{"formula": "Ir(111), with a quarter layer of O in fcc hollows (2×2)", "case": "surface Ir atom (bonded to 9 Ir, and to N of the adsorbate; 1.1 Å below the adsorbate-free surface's top heavy atom) beside intact adsorbed NF3, coverage 0.98 per nm²", "xc": "r2SCAN ΔSCF on r2SCAN+rVV10 geometries", "remark": "its lab check passed, but had no case like this; at best metastable, as a reacted form is lower", "Fermi-referenced Ir 4f7/2 XPS binding energy calibrated to a single measured peak [eV]": 60.55, "XPS chemical shift of Ir 4f7/2 from the substrate component [eV]": -0.26, "initial-state contribution to the substrate-referenced iridium 4f7/2 binding-energy shift [eV]": -0.38, "ΔBE_final(Ir 4f7/2) vs. substrate peak [eV]": 0.12}